tungstenite (tungsten(IV) sulfide) (space group P63/mmc, hexagonal), interstitial Ta atom (Ta_i), growth conditions chosen to minimise the dopant's formation energy, Ta chemical potential -1.08 eV referenced to the element / r2SCAN+rVV10 with HSE06 band edges (remark: a lower state may be missing; an unsure finite-size correction; not checked against measurements) / defect formation energy ΔHD,q (q = +4, EF = EV): 4.55 eV